Computed values

At the r²SCAN+rVV10 level, a polar o-phase (Pca21) Hf₀.₅Zr₀.₅O₂(001) capacitor with LaO-terminated LaNiO₃(001) top and bottom electrodes shorted together (8 cation planes thick, ordered alloy, cubic perovskite LaNiO3 strained to fit the film, abrupt single-domain model, polarization counted from cubic fluorite, at the interface that the polarization points toward) (remark: not checked against measurements; the electrode is strained by up to 6.2%; an electrode reconstructed) shows a number of contacts per unit area between film Hf and electrode O atoms of 7.6 per nm², a minimum Hf(film)–O(electrode) interatomic distance d_min of 2.10 angstrom, a mean contact distance between the film's hafnium and the electrode's oxygen atoms of 2.13 angstrom, a number of contacts per unit area between film Zr and electrode O atoms of 7.6 per nm², a minimum Zr(film)–O(electrode) interatomic distance d_min of 2.12 angstrom and a mean contact distance between the film's zirconium and the electrode's oxygen atoms of 2.14 angstrom.